Simulation summary

SiHN(CH3)2* → SiN(CH3)2* + H* on the Ni/Si-terminated NiSi(010) surface (lattice parameters b < a < c) | rev-vdW-DF2 | Si-H distance in the transition state (breaking bond) 2.48 Å | magnitude of the transition state's imaginary frequency (rigid slab) 349 cm-1 | net Bader charge on the adsorbate in the transition state 0.21 e | zero-point correction to the forward barrier -0.09 eV
SiH2I2* ⟶ SiHI2* + H* on a 5.1 nm⁻² F-precovered, Si-terminated PtSi(011) surface (b < a < c), cell cross-section 1.58 nm^2 | rev-vdW-DF2 | Si-H distance in the transition state (breaking bond) 1.85 Å | magnitude of the transition state's imaginary frequency (rigid slab) 167 cm-1 | net Bader charge on the adsorbate in the transition state 0.33 e | zero-point correction to the forward barrier -0.06 eV
elementary step SiH2CH3* → SiHCH3* + H* at the Si/Ti-terminated (0001) surface of Ti5Si3 | rev-vdW-DF2 (remark: the program warned about an electronic state) | Si-H distance in the transition state (breaking bond) 1.97 Å | magnitude of the transition state's imaginary frequency (rigid slab) 516 cm-1 | net Bader charge on the adsorbate in the transition state -1.06 e | zero-point correction to the forward barrier -0.05 eV
reaction Si2H6* → SiH3SiH2* + H* on Si-terminated MnP-type RhSi(011) (axes b < a < c) precovered with 4.4 PF3 per nm², cell cross-section 1.58 nm^2 | rev-vdW-DF2 | Si-H distance in the transition state (breaking bond) 1.80 Å | magnitude of the transition state's imaginary frequency (rigid slab) 83 cm-1 | net Bader charge on the adsorbate in the transition state 0.21 e | zero-point correction to the forward barrier -0.04 eV
the reaction SiHCl3* → SiCl3* + H* on Ni-terminated δ-Ni2Si(100) (axes b < a < c) precovered with 2.9 PF3 per nm², 1.05 nm² cell | rev-vdW-DF2 (remark: the layer rearranges into a higher form than its reference, and a lower one may exist) | Si-H distance in the transition state (breaking bond) 2.12 Å | magnitude of the transition state's imaginary frequency (rigid slab) 365 cm-1 | net Bader charge on the adsorbate in the transition state -0.11 e | zero-point correction to the forward barrier -0.04 eV
reaction SiH3CH3* → SiH2CH3* + H* on Ru/Si-terminated CsCl-type RuSi(110) with 2.1 trimethylenemethane (tmm) per nm² preadsorbed, 0.97 nm² cell, tmm: trimethylenemethane | rev-vdW-DF2 | Si-H distance in the transition state (breaking bond) 3.09 Å | magnitude of the transition state's imaginary frequency (rigid slab) 331 cm-1 | net Bader charge on the adsorbate in the transition state -0.07 e | zero-point correction to the forward barrier -0.05 eV
dissociation of adsorbed SiHF3 into adsorbed SiF3 and adsorbed H on the Si-terminated (021) surface of ZrSi2 (c < a < b setting) | rev-vdW-DF2 | Si-H distance in the transition state (breaking bond) 1.90 Å | magnitude of the transition state's imaginary frequency (rigid slab) 178 cm-1 | net Bader charge on the adsorbate in the transition state -0.69 e | zero-point correction to the forward barrier -0.11 eV
Si3H8(a) → SiH3SiH2SiH2(a) + H(a) on Si-terminated Mo3Si(110) predosed to a coverage of 14.8 F atoms/nm², cell cross-section 1.35 nm^2 | rev-vdW-DF2 (remark: the layer has a lower arrangement that the search missed; the surface itself rearranges; counts from the reactant's rearranged layer; the top may be too high, as its layer is in a higher form than the reactant's; may include a further rebuilding of the surface) | Si-H distance in the transition state (breaking bond) 1.93 Å | magnitude of the transition state's imaginary frequency (rigid slab) 25 cm-1 | net Bader charge on the adsorbate in the transition state -0.04 e | zero-point correction to the forward barrier -0.03 eV
SiH4* + Br* ⟶ SiH3* + HBr* over the Si-terminated tetragonal-phase MoSi2(112) slab precovered with 6.5 Br atoms per nm², cell cross-section 1.24 nm^2 | rev-vdW-DF2 (remark: the layer has a lower arrangement that the search missed; the surface itself rearranges; the layer rearranges into a higher form than its reference, and a lower one may exist) | Si-H distance in the transition state (breaking bond) 1.74 Å | H-Br distance in the transition state (forming bond) 1.81 Å | magnitude of the transition state's imaginary frequency (rigid slab) 558 cm-1 | net Bader charge on the adsorbate in the transition state -0.25 e | zero-point correction to the forward barrier -0.09 eV
reaction SiH4* → SiH3* + H* on Si-terminated IrSi(011) (axes b < a < c) precovered with 2.5 CH2CHCH2 per nm², cell cross-section 1.57 nm^2 | rev-vdW-DF2 | Si-H distance in the transition state (breaking bond) 1.61 Å | magnitude of the transition state's imaginary frequency (rigid slab) 53 cm-1 | net Bader charge on the adsorbate in the transition state 0.03 e | zero-point correction to the forward barrier 0.00 eV
SiH3N(CH3)2(a) → SiH2N(CH3)2(a) + H(a) on Si-terminated TaSi2(10-12) predosed to a coverage of 17.7 Ta atoms/nm², cell cross-section 1.53 nm^2 | rev-vdW-DF2 (remark: the layer has a lower arrangement that the search missed) | Si-H distance in the transition state (breaking bond) 2.09 Å | magnitude of the transition state's imaginary frequency (rigid slab) 393 cm-1 | net Bader charge on the adsorbate in the transition state -1.08 e | zero-point correction to the forward barrier -0.06 eV